DFT results

When C₂GeSi₅(112̄0) surface [P3m1, no. 156] (6.7 Å thick film) is calculated with HSEsol, the calculated smallest direct gap is 1.024 eV.
We ran r2SCAN on intermetallic Cr₈Co(100) surface [I4/mmm, no. 139] (8.4 Å thick film) (remark: doubtful) and found that its work function Φ is 3.7 eV.
When Pb₂SeTe(110) surface [P2/m, no. 10] (3.8 Å thick film) is calculated with r2SCAN, the electron affinity is 3.7 eV.
We ran HSE06 on intermetallic Ag₅Ga₄(110) surface [I4/mmm, no. 139] (7.0 Å thick film) and found that its calculated E_gap is 0.0 eV.
When Sc4ZnN3 [P63/mmc] is calculated with optB88-vdW (remark: doubtful: it includes the strain energy of another functional's geometry), the formation enthalpy is -1.9 eV/atom.
We ran r2SCAN on a sheet of SrS2O6 [R3] (1 layer) (remark: doubtful: it includes the strain energy of another functional's geometry) and found that its formation enthalpy is -1.9 eV/atom.
We ran r2SCAN+rVV10 on the (010) surface of MnSbS2Cl [Pnma] (7.5 Å film) (remark: not the ground state; doubtful: it includes the strain energy of another functional's geometry) and found that its surface formation energy is 0.5 J/m^2.
We ran SG4 on substitutional strontium on the scandium site in AlB2-type B₂Sc (doped with 25% strontium) and found that its density of states within about 0.4 eV of the Fermi energy is 0.358 states/eV per atom.
We ran MGGAC on Sn3Pb [I-42d] and found that its density of states within about 0.4 eV of the Fermi energy is 0.467 states/eV per atom.
We ran r2SCAN+rVV10 on the (112̄0) surface of cesium manganese vanadium chloride (CsMnVCl₆) [P312, no. 149] (6.3 Å thick film) and found that its electron affinity is 5.0 eV.
When intermetallic TaNbNi₂Al₄(010) surface [Cm, no. 8] (7.5 Å thick film) is calculated with BEEF-vdW, the work function Φ is 4.4 eV.
We ran HSE06 on intermetallic PdAu₂Zn₆(100) surface [C2/m, no. 12] (8.3 Å thick film) (remark: doubtful: it includes the strain energy of another functional's geometry) and found that its surface formation energy is 1.2 J/m^2.
We ran PBEsol on a substitutional scandium impurity in fcc Co (1/27 substitution) and found that its density of states within about 0.4 eV of the Fermi energy is 1.118 states/eV per atom, its spin polarization around the Fermi energy is -59.29 % and its largest single-site spin moment (m_max) is 1.659 μ_B.
When zirconium cobalt phosphide (ZrCo₂P₂) [Fmmm, no. 69] is calculated with optPBE-vdW, the magnetic moment is 0.2 Bohr magnetons per atom.
When rhombohedral FOSm(0001) surface (6.4 Å thick film) is calculated with HLE17, the magnetic moment is 1.7 Bohr magnetons per atom.
When AsGaIn₂P₂(100) surface [I4̄m2, no. 119] (6.1 Å thick film) is calculated with PBEsol, the calculated E_gap is 0.2 eV.
We ran PBEsol on the (10-10) surface of CoMoAs2 [P63/mmc] (11.8 Å film) and found that its work function Φ is 4.8 eV.
We ran HISS on a 2D sheet of zirconium tantalum tin selenide (Zr₂TaSnSe₈) [Pm, no. 6] (1-layer) and found that its calculated E_gap is 0.0 eV.
When the (100) surface of yttrium scandium nitride (YSc₂N₃) [Pmmn, no. 59] (8.1 Å thick film) is calculated with PBEsol, the work function Φ is 2.9 eV.
We ran rMS-RPBEl on Ca2Mg10AlIn2Ga [C2] and found that its mean atomic volume is 24 Å³/atom.
When the (010) surface of BiAsS3 [Pnma] (5.7 Å film) is calculated with PBEsol, the mean NN distance is 2.357 Å, the extent of the slab's atomic coordinates along the surface normal is 6.149 Å and the closest atom–atom distance is 2.209 Å.
We ran LDA on intermetallic IrCo₃Ni(112̄0) surface [R3m, no. 160] (6.4 Å thick film) and found that its density of states within about 0.2 eV of the Fermi energy is 1.415 states/eV per atom, its spin polarization around the Fermi energy is -38.51 % and its largest single-site spin moment (m_max) is 1.842 μ_B.
When the (10-10) surface of Mg3Pd4Al2 [P-3m1] (11.3 Å film) is calculated with HSE06, the work function Φ is 3.8 eV.
We ran PBEsol on a neutral Si-on-Ag antisite in YAg2Si2 [I4/mmm] (25-atom cell) and found that its density of states within about 0.4 eV of the Fermi energy is 0.293 states/eV per atom.
When substitutional zirconium on the hafnium site (site 5 of 5) in C₃Hf₅N₄Ti₂ [R3m, no. 160] (doped with 20% zirconium) is calculated with r2SCAN, the density of states within about 0.4 eV of the Fermi energy is 0.268 states/eV per atom.
We ran r2SCAN on intermetallic NbPtCu₄ [F4̄3m, no. 216] (remark: doubtful: the average over energy may be far from the value at the Fermi level itself, and can even change the other way) and found that its density of states within about 0.4 eV of the Fermi energy is 0.465 states/eV per atom.
We ran MACE-MPA-0 (machine-learned potential) on a neutral Se interstitial in RbNaSe [P4/nmm] (24-atom cell, from the pure elements) and found that its formation enthalpy is 0.5 eV.
When the (101) surface of Ta3WRu2 [P4/mmm] (12.0 Å film) is calculated with WC (remark: doubtful: it includes the strain energy of another functional's geometry), the surface formation energy is 3.4 J/m^2.
We ran HSE06 on a neutral cadmium antisite on the magnesium site (site 4 of 4) in magnesium cadmium sulfide (Mg₅Cd₃S₈) [P4̄, no. 81] (32-atom host supercell, chemical potentials taken from the elemental phases) and found that its formation enthalpy is 1.6 eV.
When intermetallic TiAuAl(110) surface [I4mm, no. 107] (6.2 Å thick film) is calculated with PBEsol, the work function Φ is 4.4 eV.
We ran HSE06 on CuOPU(100) surface [P4/nmm, no. 129] (3.7 Å thick film) and found that its ionization potential is 4.2 eV.
When a neutral Ru vacancy in BaY3Ru [P63/mmc] (30-atom cell, from the pure elements) is calculated with r2SCAN+D3(BJ) (remark: doubtful: it includes the strain energy of another functional's geometry), the formation enthalpy is 1.8 eV.